DFT results

- a-InGaZnO (In:Ga:Zn = 3:1:1), O atom (bonded to 2 In and 1 Ga; 2.79 Å from the defect) at interstitial H (charge -1; as H on metal; nearest metals In at 1.9 Å, In at 2.2 Å, Ga at 2.8 Å, Zn at 2.9 Å and In at 2.9 Å): r²SCAN (remark: not checked against measurements; a learned potential made the glass; usually not the lowest form at this charge; without the cell's charged background, about 0.2 eV higher per unit of positive charge; with the core hole its sign may differ) O 1s binding energy shift in the initial-state approximation, relative to the O mean in the pristine film 0.41 eV, initial-state O 1s core-level binding energy shift relative to the same atom in the defect-free structure -0.05 eV
- a-GaZnO (Ga:Zn = 5:1), O atom (bonded to 2 Ga and 2 Zn; 2.93 Å from the defect) at an O vacancy holding two H (charge +2; as one H on metal and a hydroxyl; the missing O was bonded to 3 Ga; nearest metals Ga at 1.8 Å, Ga at 1.8 Å, Ga at 2.5 Å, Ga at 3.3 Å and Ga at 3.4 Å): r²SCAN (remark: not checked against measurements; a learned potential made the glass; without the cell's charged background, about 0.2 eV higher per unit of positive charge; with the core hole its sign may differ) O 1s binding energy shift in the initial-state approximation, relative to the O mean in the pristine film 0.42 eV, initial-state O 1s core-level binding energy shift relative to the same atom in the defect-free structure 0.18 eV
- a-InGaZnO (In:Ga:Zn = 1:4:1), O atom (bonded to 3 Ga and 1 Zn; 2.79 Å from the defect) at an O vacancy holding one H (charge +1; as H on metal; the missing O was bonded to 1 In, 1 Ga and 1 Zn; nearest metals Ga at 2.1 Å, Zn at 2.1 Å, In at 2.7 Å, Ga at 2.7 Å and Zn at 3.1 Å): r²SCAN (remark: not checked against measurements; a learned potential made the glass; without the cell's charged background, about 0.2 eV higher per unit of positive charge; with the core hole its sign may differ) O 1s binding energy shift in the initial-state approximation, relative to the O mean in the pristine film 0.10 eV, initial-state O 1s core-level binding energy shift relative to the same atom in the defect-free structure 0.26 eV
- amorphous In-Ga oxide (In:Ga = 2:1), O atom (bonded to 3 In; 3.48 Å from the defect) at an O vacancy holding one H (charge -1; as H on metal; the missing O was bonded to 2 In and 1 Ga; nearest metals Ga at 1.9 Å, In at 2.2 Å, In at 2.3 Å, In at 3.0 Å and In at 3.6 Å): r²SCAN (remark: not checked against measurements; a learned potential made the glass; it may ionize in a larger cell; metals trap two of the electrons, and in HSE06 such forms are almost never as stable as charge +1; includes a lasting rearrangement of the glass; without the cell's charged background, about 0.2 eV higher per unit of positive charge; with the core hole its sign may differ) O 1s binding energy shift in the initial-state approximation, relative to the O mean in the pristine film -0.31 eV, initial-state O 1s core-level binding energy shift relative to the same atom in the defect-free structure 0.03 eV
- amorphous In-Ga-Zn oxide (In:Ga:Zn = 1:3:6), O atom (bonded to 2 Ga and 1 Zn; 2.66 Å from the defect) at an O vacancy holding two H (charge +2; as one H on metal and a hydroxyl; the missing O was bonded to 4 Zn; nearest metals Zn at 1.8 Å, Zn at 2.1 Å, Zn at 2.7 Å, Zn at 2.9 Å and Ga at 3.5 Å): r²SCAN (remark: not checked against measurements; a learned potential made the glass; without the cell's charged background, about 0.2 eV higher per unit of positive charge; with the core hole its sign may differ) O 1s binding energy shift in the initial-state approximation, relative to the O mean in the pristine film 0.46 eV, initial-state O 1s core-level binding energy shift relative to the same atom in the defect-free structure 0.16 eV
- a-InGaZnO (In:Ga:Zn = 3:2:1), O atom (bonded to 2 In and 2 Zn; 3.25 Å from the defect) at an O vacancy (charge 0; the missing O was bonded to 1 In, 1 Ga and 1 Zn; nearest metals Zn at 1.5 Å, Ga at 1.7 Å, In at 2.5 Å, In at 3.1 Å and Ga at 3.4 Å): r²SCAN (remark: not checked against measurements; a learned potential made the glass; with the core hole its sign may differ) O 1s binding energy shift in the initial-state approximation, relative to the O mean in the pristine film -0.35 eV, initial-state O 1s core-level binding energy shift relative to the same atom in the defect-free structure -0.04 eV
- a-InGaO (In:Ga = 1:5), O atom (bonded to 3 Ga; 2.94 Å from the defect) at an O vacancy (charge 0; the missing O was bonded to 1 In and 2 Ga; nearest metals Ga at 1.6 Å, Ga at 2.1 Å, In at 2.2 Å, Ga at 3.0 Å and Ga at 3.3 Å): r²SCAN (remark: not checked against measurements; a learned potential made the glass; with the core hole its sign may differ) O 1s binding energy shift in the initial-state approximation, relative to the O mean in the pristine film 0.15 eV, initial-state O 1s core-level binding energy shift relative to the same atom in the defect-free structure 0.08 eV
- a-InGaZnO (In:Ga:Zn = 2:3:1), O atom (bonded to 2 In and 1 Ga; 3.13 Å from the defect) at an O vacancy (charge +2; the missing O was bonded to 1 In and 2 Ga; nearest metals Ga at 1.9 Å, Ga at 2.3 Å, In at 2.5 Å, In at 3.0 Å and Ga at 3.2 Å): r²SCAN (remark: not checked against measurements; a learned potential made the glass; without the cell's charged background, about 0.2 eV higher per unit of positive charge; with the core hole its sign may differ) O 1s binding energy shift in the initial-state approximation, relative to the O mean in the pristine film -0.18 eV, initial-state O 1s core-level binding energy shift relative to the same atom in the defect-free structure 0.23 eV
- amorphous In-Ga oxide (In:Ga = 1:2), O atom (bonded to 2 In and 1 Ga; 2.38 Å from the defect) at interstitial H (charge -1; as a hydroxyl; nearest metals Ga at 2.4 Å, Ga at 2.5 Å, Ga at 2.8 Å, In at 2.9 Å and In at 3.2 Å): r²SCAN (remark: not checked against measurements; a learned potential made the glass; metals trap two of the electrons, and in HSE06 such forms are almost never as stable as charge +1; includes a lasting rearrangement of the glass; without the cell's charged background, about 0.2 eV higher per unit of positive charge; with the core hole its sign may differ) O 1s binding energy shift in the initial-state approximation, relative to the O mean in the pristine film -0.56 eV, initial-state O 1s core-level binding energy shift relative to the same atom in the defect-free structure -0.05 eV
- amorphous InGaZnO4 of low density (5.53 g/cm³), O atom (bonded to 3 In and 1 Zn; 3.99 Å from the defect) at an O vacancy with one H 4.3 Å away (charge +1; as H on metal; the missing O was bonded to 3 Ga and 1 Zn; the metals nearest to the vacant site are Ga at 2.1 Å, Zn at 2.2 Å, Ga at 2.4 Å, Ga at 2.5 Å and Ga at 3.1 Å): r²SCAN (remark: not checked against measurements; a learned potential made the glass; the structure isn't a minimum in HSE06; without the cell's charged background, about 0.2 eV higher per unit of positive charge; with the core hole its sign may differ) O 1s binding energy shift in the initial-state approximation, relative to the O mean in the pristine film 0.06 eV, initial-state O 1s core-level binding energy shift relative to the same atom in the defect-free structure -0.03 eV
- a-InGaZnO (In:Ga:Zn = 1:2:1), O atom (bonded to 1 In and 2 Ga; 3.17 Å from the defect) at an O vacancy holding two H (charge +2; as one H on metal and a hydroxyl; the missing O was bonded to 1 In, 1 Ga and 1 Zn; nearest metals Zn at 1.9 Å, Ga at 2.1 Å, In at 2.9 Å, Ga at 3.3 Å and Ga at 3.3 Å): r²SCAN (remark: not checked against measurements; a learned potential made the glass; without the cell's charged background, about 0.2 eV higher per unit of positive charge; with the core hole its sign may differ) O 1s binding energy shift in the initial-state approximation, relative to the O mean in the pristine film 0.80 eV, initial-state O 1s core-level binding energy shift relative to the same atom in the defect-free structure 0.19 eV
- a-InZnO (In:Zn = 1:5), O atom (bonded to 4 Zn; 3.46 Å from the defect) at an O vacancy holding one H (charge -1; as H on metal; the missing O was bonded to 2 In and 1 Zn; nearest metals In at 1.7 Å, Zn at 1.8 Å, In at 2.6 Å, Zn at 2.8 Å and In at 3.0 Å): r²SCAN (remark: not checked against measurements; a learned potential made the glass; it may ionize in a larger cell; metals trap two of the electrons, and in HSE06 such forms are almost never as stable as charge +1; without the cell's charged background, about 0.2 eV higher per unit of positive charge; with the core hole its sign may differ) O 1s binding energy shift in the initial-state approximation, relative to the O mean in the pristine film -0.38 eV, initial-state O 1s core-level binding energy shift relative to the same atom in the defect-free structure -0.06 eV